## BaAuGe3 (space group I4mm)
vdW-DF3-opt2 results
ΔH_f: -0.50 eV/atom

## ordered Sc0.5In0.25Al0.25N (space group No. 6)
HSE06 hybrid DFT results
lattice parameter a: 5.234 Å
b lattice parameter: 3.427 Å
cell parameter along the c axis: 5.988 Å
density: 4.449 g/cc
⟨d_NN⟩: 1.998 Å
β (conventional cell): 90.13 degrees

## CsRb2P (space group Fm-3m), on the lattice of CsRb2As
HSE12s results
remark: without LO-TO splitting
highest Γ-point phonon frequency: 92 cm^-1

## C1 Ge5 Sn2 (space group No. 35), (100) biaxial strain, ε = -0.8%
DFT (PBEsol) results
cell volume per atom: 22.1 Å³/atom